We ran r2SCAN on HSE06 geometries on interstitial C complexed with a H interstitial in 4H-SiC (#186) (4H polytype, charge 0, spin 1/2, about Cs symmetry, nucleus: Si with 4 C at 1.77 to 1.89 Å, 1.77 Å from the atom with the most spin) (remark: the isotropic part lacks core polarization) and found that its ²⁹Si isotropic hyperfine coupling constant is 32.7 MHz and its ²⁹Si dipolar hyperfine coupling T (A∥ = a$_{iso}$ + 2T) is 0.93 MHz.
When C incorporated on the Si sublattice complexed with a Si monovacancy in beta-Si$_3$N$_4$ (charge 0, spin 1, about C1 symmetry, nucleus: Si with 4 N at 1.72 to 1.74 Å, 1.72 Å from the atom with the most spin) is calculated with PBEsol on HSE06 geometries (remark: the ground state is unsure; the isotropic part lacks core polarization), the ²⁹Si isotropic hyperfine coupling constant is 9.80 MHz and the ²⁹Si dipolar hyperfine coupling T (A∥ = a$_{iso}$ + 2T) is -0.64 MHz.
When F incorporated on the O sublattice complexed with a N monovacancy in sinoite (Si$_2$N$_2$O) (charge +1, spin 1/2, about C1 symmetry, nucleus: Si with 2 N at 1.72 to 1.73 Å, 2.65 Å from the atom with the most spin) is calculated with HSE06 (remark: this charge is never the stable one; the isotropic part lacks core polarization), the ²⁹Si isotropic hyperfine coupling constant is 107 MHz and the ²⁹Si dipolar hyperfine coupling T (A∥ = a$_{iso}$ + 2T) is -21.2 MHz.
When a N interstitial in low quartz (SiO$_2$) (charge 0, spin 1/2, about C1 symmetry, nucleus: Si with 4 O at 1.61 to 1.62 Å, 2.74 Å from the atom with the most spin) is calculated with HSE06 (remark: the isotropic part lacks core polarization), the ²⁹Si isotropic hyperfine coupling constant is 0.72 MHz and the ²⁹Si dipolar hyperfine coupling T (A∥ = a$_{iso}$ + 2T) is -0.54 MHz.